aluminum–CH3CH(CH2)CH3 fragment on the Al/Ir-terminated IrAl(110) surface / rev-vdW-DF2 / minimum adsorbate–surface Al–Ir distance 2.47 angstrom / shortest adsorbate-surface Al-Al bond length 2.91 angstrom / Al–C bond length in the adsorbate 1.97 angstrom / max. C-C bond length (adsorbate) 1.54 angstrom